First-principles data

Au5Mo [Cmmm] | DFT-r2SCAN (remark: not the ground state) | net magnetization 0.52 Bohr magnetons per atom
Br6Cu2W [R-3] | HSEsol | net magnetization 0.22 Bohr magnetons per atom